Calculated properties

compound, space group, method, remark, ΔEf [eV atom⁻¹]
RbPbI2Br, P4/mmm, PBE, doubtful: it includes the strain energy of another functional's geometry, -1.15